Calculated properties

When the yttrium manganese zirconium sulfide Y2MnZrS6 [No. 146] ((10-10)-plane biaxial strain: +1.6%) is calculated with DFT-LDA, the net magnetic moment μ is 0.50 Bohr magnetons per atom. We ran rev-vdW-DF2 on VSeS [No. 166] (at the lattice parameters of TaSeS) and found that its net magnetic moment μ is 0.29 Bohr magnetons per atom.